When Zr3NbN4 [Pm-3m] is calculated with DFT-PBE, the isotropic Poisson ratio (VRH) is 0.263, the polycrystalline longitudinal sound velocity is 7.858 km/s, the aggregate shear-wave velocity VS is 4.458 km/s and the Debye temperature from elastic constants is 648.4 K. We ran MACE-MPA-0 (machine-learned potential) on BST50 [Fm-3m] and found that its formation energy per atom is -3.25 eV/atom.